Computed values

r²SCAN predicts that In7La4Li2MgPt2 (space group P1, triclinic) (-0.5% biaxial strain in the (001) plane) has a longest distance from Li to its first shell of neighbours of 3.392 Å and a strain normal to the (001) plane of 0.418 %.